Simulation summary

HSE06 gives a neutral Pt vacancy (6-fold site) in BaLaPt8B2 in P6/mmm (36-atom cell) a density of states N(E) averaged over approximately E_F ± 0.4 eV of 0.243 states/eV per atom.